First-principles data

cubic Laves phase uranium dialuminide
functional: r2SCAN
V/N: 19.7 Å^3/atom

tetragonal V2RbHTe2 (P4/mmm)
functional: r2SCAN+rVV10
incompressibility: 38 GPa

rhombohedral ScNi3Li4O8 (R-3m)
functional: r2SCAN
largest local moment: 0.84 Bohr magnetons
Js: 0.25 T
energy of the lowest non-ferromagnetic order relative to the ferromagnetic state: 8 meV per magnetic atom

K2AgSbO4 (C2/m)
functional: the learned potential PET-MAD, at its own relaxed structure and not DFT's
mean atomic volume of the MLFF-optimized structure: 15.41 Å^3/atom
E_f (MLIP energies, MLIP-relaxed geometries): -1.345 eV atom⁻¹
ΔE_MLIP vs. competing phases (all phases MLIP-relaxed): 108 meV per atom

monoclinic Cr3LiO8 (C2/m)
functional: r2SCAN+U
theoretical band-gap energy: 1.91 eV

tetragonal MnMo4SiB2 (I4/mcm)
functional: r2SCAN
total magnetic moment per atom: 0.00 μ_B/atom

ThPdSn (Pnma), no spin
functional: r2SCAN
theoretical density: 10.67 g/cm³
E_coh: 5.29 eV atom⁻¹
density of states at the Fermi energy: 0.566 per eV per atom

trirutile-type lithium hexafluoromolybdate(IV)
functional: r2SCAN+U
formation enthalpy: -2.98 eV atom⁻¹